With r2SCAN with half a core hole, we obtain for an O atom (of a hydroxyl; neighbours Zn at 2.04 Å (which has 4 O), Zn at 2.07 Å (4 O), In at 2.31 Å (6 O); H at 1.005 Å; 1.01 Å from the defect) at interstitial H (charge +1; as a hydroxyl; nearest metals Zn at 2.2 Å, Zn at 2.5 Å, In at 2.7 Å, In at 2.8 Å and Zn at 2.8 Å) in amorphous In-Zn mixed oxide with a molar In-to-Zn ratio of 1:3 (1 eV broadening, energy scale calibrated to ZnO's measured peak) (remark: not checked against measurements; a learned potential made the glass) a σ_peak of the O K-edge absorption (single peak) of 1.25 Mb. With r2SCAN with a full core hole, we obtain for an O atom (neighbours Zn at 2.01 Å (which has 4 O), Zn at 2.01 Å (4 O), In at 2.16 Å (5 O), In at 2.27 Å (6 O)) in amorphous In-Zn mixed oxide with a molar In-to-Zn ratio of 1:5 (defect-free, quenched sample 1, 1 eV broadening, energy scale calibrated to ZnO's measured peak) (remark: not checked against measurements; a learned potential made the glass) a peak absorption cross section at the oxygen K edge (1st peak out of 2) of 1.03 Mb and an O K-edge XAS peak cross-section (peak 2 of 2) of 1.02 Mb.